Calculated properties

Task: estimate the DFT-r2SCAN result for Zr$_{2}$Hf$_{3}$Ir (R-3m) (in the Zr$_{2}$Ti$_{3}$Ir lattice).
Answer: ⟨d$_{NN}$⟩ 2.729 Å and mean distance between the hafnium site and the 12 closest atoms 2.926 Å

Task: estimate the DFT-r2SCAN result for AuCu6Zn (P4/mmm) (on the lattice of NiCu6Zn).
Answer: ⟨d$_{NN}$⟩ 2.490 Å and mean distance between the gold site and the 12 closest atoms 2.563 Å

Q: What does HSE06+D3 give for Te2P2S (R-3m) (on the lattice of Te2As2S)?
A: The ⟨d$_{NN}$⟩ is 2.670 Å and the mean distance between the phosphorus site and the 6 closest atoms is 2.674 Å.

Q: What does DFT-HSE06 give for Fr$_{4}$ZnAs$_{2}$ (R-3m) (in the Fr$_{4}$ZnP$_{2}$ lattice)?
A: The ⟨d$_{NN}$⟩ is 3.086 Å and the As-site bond distance averaged over the first neighbor shell is 2.297 Å.